Simulation summary

| Crystal | Case | Functional | Remark | Result |
|---|---|---|---|---|
| β-silicon nitride | oxygen-phosphorus pair (O(N)–P(Si)), charge +1, spin 1/2, on the N site with 3 Si at a mean 1.73 Å, about Cs symmetry, nucleus: N with 1 P at 1.66 Å and 2 Si at 1.78 to 1.79 Å, 1.66 Å from the atom with the most spin, mean of 2 alike | PBEsol on HSE06 geometries | this charge is never the stable one | isotropic part of the nitrogen-14 hyperfine tensor 16.6 MHz; ¹⁴N dipolar HFCC A_dip (A∥ = A_iso + 2A_dip) 5.19 MHz; ¹⁴N quadrupole coupling constant e²qQ/h -2.51 MHz; Voronoi atomic spin population ρ 0.098 electrons |
| sinoite (disilicon dinitride oxide) | aluminum-vacancy pair (Al(Si)–Va(O)), charge 0, spin 1/2, about C1 symmetry, nucleus: N with 3 Si at 1.71 to 1.74 Å, 1.71 Å from the atom with the most spin, the 2nd highest in isotropic coupling's size of 3 such | HSE06 | this charge is never the stable one | isotropic part of the nitrogen-14 hyperfine tensor 18.4 MHz; ¹⁴N dipolar HFCC A_dip (A∥ = A_iso + 2A_dip) 3.90 MHz; ¹⁴N quadrupole coupling constant e²qQ/h -2.00 MHz; asymmetry parameter of the electric-field-gradient (EFG) tensor 0.32; Voronoi atomic spin population ρ 0.074 electrons; PAW-sphere s spin population of the atom 0.007 electrons |
| gallium nitride | vacancy-vacancy pair (Va(Ga)–Va(N)), charge -1, spin 1/2, about C1 symmetry, nucleus: N with 4 Ga at 1.95 to 1.96 Å, 2.98 Å from the atom with the most spin | r2SCAN on HSE06 geometries | in a test radical the isotropic part was over 25% off the all-electron value | isotropic part of the nitrogen-14 hyperfine tensor 5.06 MHz; ¹⁴N dipolar HFCC A_dip (A∥ = A_iso + 2A_dip) 2.26 MHz |
| aluminum nitride | arsenic atom occupying an aluminum lattice site, charge +1, spin 1/2, about Cs symmetry, nucleus: N with 1 As at 1.92 Å and 3 Al at 1.93 to 1.95 Å, 3.19 Å from the atom with the most spin | PBEsol on HSE06 geometries | this charge is never the stable one | isotropic part of the nitrogen-14 hyperfine tensor 32.6 MHz; ¹⁴N dipolar HFCC A_dip (A∥ = A_iso + 2A_dip) 3.97 MHz; ¹⁴N quadrupole coupling constant e²qQ/h 2.44 MHz; Voronoi atomic spin population ρ 0.082 electrons |